First-principles data

Within ωB97X-D3(BJ), gaseous MnCp(CO)2(PF3)⁻ (doublet, anion of: dicarbonyl(cyclopentadienyl)(trifluorophosphine)manganese) is found to have a spin population of each coordinated CO from Hirshfeld analysis of -0.06 and a PF3 Hirshfeld spin population of 0.06.